{"compound": "Zn(C2H5)F* dissociation into ZnF* and C2H5* on Ir(111)", "method": "rev-vdW-DF2", "breaking Zn-C bond distance at the TS [Å]": 2.07, "TS imaginary mode frequency with a frozen slab (absolute value) [cm-1]": 115, "q_ads(TS), net Bader charge [e]": -0.01, "change in forward activation energy on including zero-point energy [eV]": -0.02}